formula  space group  system  theory  remark  result
gas-phase protolysis TaCp(CO)4 + CH3OH → Ta(CH3O)(CO)4 + CpH  -  -  transition-state theory with Eckart tunneling on PBE0-D3(BJ)//ωB97X-D3(BJ)  the same calculation in ωB97M-V missed its lab check on rates  log10 of the rate constant in cm³ molecule⁻¹ s⁻¹ (100 °C, high-pressure limit) -29.8; log10 of the rate constant in cm³ molecule⁻¹ s⁻¹ (200 °C, high-pressure limit) -26.6; log10 of the rate constant in cm³ molecule⁻¹ s⁻¹ (300 °C, high-pressure limit) -24.5; log10 of the rate constant in cm³ molecule⁻¹ s⁻¹ (400 °C, high-pressure limit) -22.9
adsorbate-free GaN(10-10)  -  ordered monolayer of the thiol C2H6S (R-SH → RS* + H*, R = ethyl, H* on a surface anion), areal density 4.06 nm⁻², 2-molecule supercell  rev-vdW-DF2  not checked against measurements  reaction energy per molecule (from the uncoated surface and the gas, negative if favourable) -2.80 eV; reaction energy per area (from the uncoated surface and the gas, negative if favourable) -11.3 eV/nm²
Al(OH)2(H2O)-NHAl(OH)2(H2O) + HF2⁻ + NH4⁺ reaction (aqueous, Al-N cleavage, AlN cluster model)  -  microsolvated by 3 additional H2O, c(preassociated etchant) = 1 mol/L, entering ligand first adds to the metal center  B3LYP-D4/C-PCM  this method missed its lab check; the metal has fewer neighbors than in many solids, so may react far more easily than its film; the metal may hold too few waters; ωB97M-V's barriers on metals are below measured ones; forms with a further bridge, which can be much lower, were left out  Gibbs energy rise at 25 °C (between the two points that set ωB97M-V's barrier) 52.3 kJ/mol
ordered GeSe0.25S0.75  P-1  Sr-on-Ge substitution (SrGe), atomically ordered alloy, substitution at the 2i Wyckoff site, 3 neighbouring S atoms, average site–S distance 2.44 Å  HSE06  -  only stable charge 0.00 e
reaction TaH(NH3)Cp2* → Ta(NH3)Cp2* + H* on N-terminated ε-TaN(10-11)  -  -  optB88-vdW//rev-vdW-DF2  this method puts whole depositions too far uphill; an adsorbate's ring lies on the surface, and has nearly left its metal  reaction energy (each species adsorbed separately) -0.76 eV
free-standing (011) slab of polar orthorhombic (Pca21) Hf0.5Zr0.5O2 with 8 cation layers  -  alternating hafnium and zirconium planes, polar along c, strained -3% in both in-plane directions, both faces bare  HSE06 on r2SCAN+rVV10 geometries  not checked against measurements; includes the effect of the field from its faces' net charge; it may have no barrier to the lower form; only metastable  excess energy per surface area (mean of both faces, relative to the equally strained crystal) 1.949 J/m²; energy relative to the bulk monoclinic (P21/c) phase without strain 677.7 meV per cation
beta-Ga2O3  C2/m  defect pair of a C-on-O substitution and an O vacancy (CO–VO), first O site 4-coordinate by Ga, mean 2.01 Å, second O site 3-coordinate by Ga, mean 1.87 Å, spin-only moments 1 μB (charge +3) and 0 μB (charge +2)  HSE06  one charge is never the lowest (negative U); the pair isn't bound at some charges; such values missed their lab check  emission width at 0 K (electron capture at charge +3) 0.57 eV
bare TiN(100)  -  F atom (bonded to C, and to Ti of the surface; one of 2 alike) of intact adsorbed CH2F2, coverage 0.86 per nm²  r2SCAN ΔSCF on r2SCAN+rVV10 geometries  not checked against measurements  initial-state part of the F 1s shift (relative to F bonded to C in gaseous CH2F2, after adding the adsorbate-free surface's work function) 1.10 eV